DFT results

* NaLiSn2Br6 (space group R3), Al substituting for Sn (site 1 of 2), 1 in 6: LDA net spin magnetisation per cell 1 μ_B, maximum local spin moment 0.214 μ_B
* scheelite ScVO4, nickel replacing scandium (Ni_Sc), site fraction 1/10: PBEsol net spin magnetisation per cell 1 μ_B, maximum local spin moment 0.728 μ_B
* Rb2ZnP2Se6 (space group P-1), antimony replacing selenium (SbSe) (site 5 of 6), site fraction 1/24: LDA net spin magnetisation per cell 1 μ_B, maximum local spin moment 0.697 μ_B
* Ba3NiSb2O9 (space group P-3m1), bismuth replacing antimony (BiSb), site fraction 1/4: r2SCAN net spin magnetisation per cell 2 μ_B, maximum local spin moment 1.707 μ_B
* MnSb2S4 (space group P-1), nitrogen replacing sulfur (NS) (site 2 of 4), site fraction 1/16: LDA (remark: not the ground state) net spin magnetisation per cell 19 μ_B, maximum local spin moment 4.586 μ_B
* MgSeO4 (space group Pnma), phosphorus replacing oxygen (PO) (site 3 of 3), site fraction 1/32: r2SCAN net spin magnetisation per cell 1 μ_B, maximum local spin moment 0.405 μ_B
* CsRbLa2O4 (space group P-6m2), neutral vacancy on the cesium sublattice (VCs), 32 atoms per supercell: r2SCAN+D4 net spin magnetisation per cell 1 μ_B, maximum local spin moment 0.084 μ_B
* NdTlMo2O8 (space group P4/nnc), vanadium replacing molybdenum, site fraction 1/4: r2SCAN net spin magnetisation per cell 5 μ_B, maximum local spin moment 2.519 μ_B
* K2PbHgCl6 (space group R3), barium replacing potassium (BaK) (site 2 of 2), site fraction 1/6: r2SCAN+rVV10 net spin magnetisation per cell 1 μ_B, maximum local spin moment 0.405 μ_B
* RhGaSe3, Zn substituting for Ga in a sheet, 1 in 4: HSE06 (remark: doubtful) net spin magnetisation per cell 0.500 μ_B, maximum local spin moment 0.109 μ_B
* Cd5HgS2Te4 (space group P3m1), arsenic replacing tellurium (AsTe) (site 4 of 4), site fraction 1/12: PBEsol (remark: doubtful) net spin magnetisation per cell 0.037 μ_B, maximum local spin moment 0.004 μ_B
* Ni2H (space group P-3m1), neutral vacancy on the nickel sublattice (VNi), 27 atoms per supercell: LDA (remark: doubtful) net spin magnetisation per cell 2.591 μ_B